Calculated properties

Calculations on an In dangling bond (backed by two P and one O) with added H near the interface of HfO2 on In-terminated InP(001) (1.0 Å into the InP from interface 2, the lower cation-terminated (001) face of InP against HfO2) with r²SCAN (remark: one site in one model; shallow levels aren't counted; a lower structure may be missing; a form with H as a separate proton is probably lower) yield a stable charge state across the InP band gap of 0.00 e.